Calculated properties

AsTe₂Y₃ (Immm, #71)
functional: r2SCAN+rVV10
interband imaginary permittivity ε″ at 3 eV: 5.2
interband imaginary permittivity ε″ at 5 eV: 9.1

CaSc3In4 (R-3m)
functional: DFT-r2SCAN
B0: 61 GPa

NaSrYH6 (P3)
functional: DFT-r2SCAN
me*: 0.92 mₑ

BaCaCuGa (R3m, #160)
functional: r2SCAN+rVV10
elastic stiffness C11: 50.4 GPa
elastic stiffness C12: 16.2 GPa
elastic stiffness C13: 13.9 GPa
elastic stiffness C33: 19.9 GPa
elastic stiffness C44: 5.2 GPa
elastic stiffness C14: 2.3 GPa

C₉H₉NO₂S (P1̄, #2)
functional: r2SCAN+rVV10
nitrogen 2p occupation number per atom: 3.5
centre of gravity of the occupied N 2p states with respect to the top of the valence band: -2.13 eV
sulfur 3p occupation number per atom: 1.6
centre of gravity of the occupied S 3p states with respect to the top of the valence band: -6.05 eV

InSn₄V (P4/mcc, #124)
functional: DFT-r2SCAN
vanadium 3d occupation number per atom: 4.0
band center ε_3d − EF of occupied V states: -1.55 eV
indium 5s occupation number per atom: 1.3
band center ε_5s − EF of occupied In states: -4.81 eV
indium 5p occupation number per atom: 1.8
band center ε_5p − EF of occupied In states: -4.11 eV

FeNi₂Rh (I4/mmm, #139)
functional: DFT-r2SCAN
interband imaginary permittivity ε″ at 0.5 eV: 29
interband imaginary permittivity ε″ at 0.75 eV: 36
interband imaginary permittivity ε″ at 1 eV: 45
interband imaginary permittivity ε″ at 1.25 eV: 48
interband imaginary permittivity ε″ at 1.5 eV: 41
interband imaginary permittivity ε″ at 2 eV: 34

TiNiCuIn (F-43m)
functional: DFT-r2SCAN
wavelength of the reflectance dip: 610 nm
dip reflectivity R_dip: 42 %

GaInPdSr (R3m, #160)
functional: DFT-r2SCAN
avg. Bader vol. (Sr): 21.3 Å^3
avg. Bader vol. (Pd): 26.0 Å^3
avg. Bader vol. (In): 30.5 Å^3
avg. Bader vol. (Ga): 21.7 Å^3

HfNiPdZn (I4̄m2, #119)
functional: DFT-r2SCAN
E_f: -0.52 eV/atom

SrAg2InAl (Imm2)
functional: DFT-r2SCAN
remark: metallic, and in good metals electrons carry most of the heat
K/G: 3.12
speed of longitudinal sound waves: 3.60 km s⁻¹
S-wave velocity VS: 1.71 km s⁻¹
mean acoustic wave velocity: 1.92 km s⁻¹
TD: 198 K
κL,min: 0.47 W/(m·K)

CsGa₂O₁₆P₅ (Pc, #7)
functional: DFT-r2SCAN
distance to the convex hull: 0.0 meV/atom
energy of cohesion: 5.22 eV/atom
calculated density: 3.47 g/cc

KNp₂Se₆ (Immm, #71)
functional: r2SCAN+rVV10
calculated density: 6.54 g/cc

RuS₆Ta₃ (P6₃22, #182)
functional: DFT-r2SCAN
B0: 121 GPa

YFePt6 (P4/mmm)
functional: DFT-r2SCAN
avg. Bader vol. (Y): 12.1 Å^3
avg. Bader vol. (Fe): 9.6 Å^3
avg. Bader vol. (Pt): 17.7 Å^3

MgRh₃Zn₂ (P4/mmm, #123)
functional: DFT-r2SCAN
plasma frequency: 6.80 eV
√⟨v_F²⟩: 7.29 ×10⁵ m/s
resistivity–mean free path product (ρλ): 7.91 ×10⁻¹⁶ Ω m²
minimum plasma energy ħω_p: 6.28 eV
largest principal plasma frequency: 7.04 eV
ρλ product along the best axis: 7.26 ×10⁻¹⁶ Ω m²

Co₃Ga₁₆Tb₄ (P4/mmm, #123)
functional: DFT-r2SCAN
Co–Ga nearest-neighbor distance: 2.37 Å
shortest Ga–Ga bond length: 2.52 Å
Tb–Ga nearest-neighbor distance: 2.97 Å

Al₉La₃Rh₂ (Immm, #71)
functional: DFT-r2SCAN
density of states at the Fermi energy: 0.40 per eV per atom

AuBa₄Zn (P4/mmm, #123)
functional: r2SCAN+rVV10
interband imaginary permittivity ε″ at 0.5 eV: 29
interband imaginary permittivity ε″ at 0.75 eV: 28
interband imaginary permittivity ε″ at 1 eV: 27
interband imaginary permittivity ε″ at 1.25 eV: 22
interband imaginary permittivity ε″ at 1.5 eV: 16
interband imaginary permittivity ε″ at 2 eV: 8.3

AsGaLaRh₂ (P4/nmm, #129)
functional: DFT-r2SCAN
density of states at the Fermi energy: 0.81 per eV per atom

Rb3Na4Au4 (Immm)
functional: DFT-r2SCAN
colour parameter L*: 63
a* (CIELAB colour): -2
b* value: 12
C*ab: 12

HfAuZn (P63/mmc)
functional: DFT-r2SCAN
ε1 at 633 nm: -2.3
imaginary dielectric function ε2(633 nm): 22

AgLaMgZn (F4̄3m, #216)
functional: DFT-r2SCAN
density of states at the Fermi energy: 0.48 per eV per atom

barium disilicate (Pnma, #62)
functional: DFT-r2SCAN
electron effective mass mn* (density of states): 0.50 mₑ
effective density of states in the conduction band at 300 K: 8.8e+18 cm⁻³
energy separation between the two lowest conduction bands: 0.80 eV
hole mass: 7.7 mₑ
density-of-states mass md* for holes: 8.7 mₑ
Nv at 300 K: 6.4e+20 cm⁻³

Ga₄Mg₂Sc₃ (C2/m, #12)
functional: DFT-r2SCAN
mean net atomic charge of Sc from Bader analysis: 1.31 e
mean net atomic charge of Mg from Bader analysis: 1.45 e
mean net atomic charge of Ga from Bader analysis: -1.70 e

HgGeI2 (R3m)
functional: r2SCAN+rVV10
Ge–I nearest-neighbor distance: 2.99 Å
Hg–I nearest-neighbor distance: 3.83 Å

TiSi2 (Pnma)
functional: DFT-r2SCAN
colour parameter L*: 78
a* (CIELAB colour): 1
b* value: 1
C*ab: 2

Al₂ScZr₃ (Pnma, #62)
functional: DFT-r2SCAN
E_f: -0.32 eV/atom

MnO2 (R-3m)
functional: r2SCAN+U+rVV10
E_f: -1.76 eV/atom
measured: MnO2 (phase not stated): formation enthalpy = -519.7 kJ/mol (298 K)

rubidium indium molybdate (P3̄m1, #164)
functional: DFT-r2SCAN
shear modulus: 17.7 GPa
Young's modulus of elasticity: 45.0 GPa
Poisson's coefficient ν: 0.27
calculated density: 3.83 g/cc
bulk modulus of elasticity: 27.0 GPa
universal anisotropy index A^U: 1.2

CaLa4Zn5 (P4/mmm)
functional: DFT-r2SCAN
shear modulus: 26.2 GPa
Young's modulus of elasticity: 66.0 GPa
Poisson's coefficient ν: 0.26
calculated density: 5.87 g/cc
bulk modulus of elasticity: 45.7 GPa
universal anisotropy index A^U: 0.59

beta-brass (CuZn)
functional: DFT-r2SCAN
plasma frequency: 9.89 eV
√⟨v_F²⟩: 14.1 ×10⁵ m/s
resistivity–mean free path product (ρλ): 7.13 ×10⁻¹⁶ Ω m²